AlN(0001) surface terminated by NH2 on three quarters of the top Al and by NH3 on the remaining quarter, reaction Mo(CO)6 → Mo(CO)5* + CO, simulation cell cross-section 1.00 nm² by r2SCAN+rVV10 (remark: the polar slab has an unscreened field) => product-state length of the newly formed Mo–N bond 2.52 Å